Compound & Symmetry & Functional & Remark & Transverse elastic wave velocity in the polycrystal [km/s] & Debye temperature ΘD from the average sound velocity [K] \\
\hline
Ga5AsSb4 & I-4m2 & DFT-r2SCAN & - & 2.558 & 279.6 \\
ordered Sr0.5Ca0.5TiF5 & C2, #5 & SevenNet-0+D3(BJ) (machine-learned potential) & - & 2.666 & 355.3 \\
LaInSe3 & Pnma, #62 & DFT-PBEsol & - & 1.814 & 205.1 \\
BaSrZnGe & Amm2 & DFT-HSE06 & - & 1.924 & 197.5 \\
ordered Cd0.5Zn0.5SiSb1.5P0.5 & P1, #1 & SevenNet-l3i5 (machine-learned potential) & - & 1.934 & 215.6 \\
ordered Y2Hf0.5Zr0.5P3 & Cmmm, #65 & PET-OMat-S (machine-learned potential) & - & 3.459 & 413.6 \\
CaMg5N2Bi2 & I4/mmm & DFT (LDA) & - & 3.226 & 410.1 \\
Zr2VC2N & I4/mmm & DFT-PBEsol & - & 5.112 & 747.7 \\
MgZnGe2O6 & C2/c & DFT-PBEsol & - & 3.298 & 490.5 \\
Cs2KRbSeS & I212121 & HISS & - & 1.327 & 126.5 \\
ordered CdS0.25Te0.75 & Pmm2, #25 & DFT-PBEsol & - & 1.609 & 170.5 \\
Ag2CrInO4 & C2/m, #12 & DFT-r2SCAN & not the ground state & 2.328 & 330.0 \\
Cu2HgIn2Se3S2 & Cm, #8 & DFT-PBEsol & - & 1.889 & 220.7 \\
Zn4InHg3Al4 & I4mm & PET-OMAD-S (machine-learned potential) & - & 1.311 & 167.1 \\
EuLaZn3In & P3m1, #156 & DFT-HSE06 & - & 1.901 & 212.9 \\
SrIn2I4 & C2/m, #12 & rVV10 & - & 1.042 & 99.87 \\
CsKPdI2Cl2 & P2/m & HISS & - & 1.226 & 120.3 \\
ordered Mg0.75Cd0.25Te0.5S0.5 & Cmm2, #35 & PET-MAD-S 1.6 (machine-learned potential) & - & 2.080 & 228.3 \\
Hf2NbIrO8 & Cmm2, #35 & DFT-PBEsol & - & 2.999 & 440.8 \\
Mg6S5Te & Cm, #8 & DFT-PBEsol & - & 2.583 & 299.5 \\
ordered Ba0.25Ca0.75Te & Cmmm, #65 & DFT-PBEsol & - & 2.183 & 223.2 \\
TaPd2 & Cmcm & DFT-PBEsol & - & 2.056 & 277.1 \\
Rb2GeSeTe & P2_1/m, #11 & DFT-r2SCAN & - & 1.010 & 98.33 \\
Cu2HgSnTe2Se2 & Fmm2 & MACE-MPA-0 (machine-learned potential) & - & 1.548 & 169.6 \\